Computed values

transition-state theory on rev-vdW-DF2//r2SCAN+rVV10 run on methylated amorphous SiO2 with 2.8 Si-CH3/nm² and 1.4 OH/nm² (model of SiOCH), reaction O-H* + Ru(EtCp)(NC4H4) → O-Ru(EtCp)* + pyrrole (Ru(EtCp)(NC4H4) = (ethylcyclopentadienyl)(pyrrolyl)ruthenium) at a full inhibitor layer of (dimethylamino)trimethylsilane (bound by SiMe3(NMe2) + H* → SiC3H9* + C2H7N; 0.7 per nm²), 1.45 nm² cell, gas at 10 Pa (remark: not checked against measurements; one patch of a glass that a learned potential made; the slab may have a lower form; with estimated vibrations) finished: Arrhenius activation energy for desorption of the gaseous product at 250 °C = 0.89 eV, log10[k_des(product) (s⁻¹)] at 250 °C = 8.9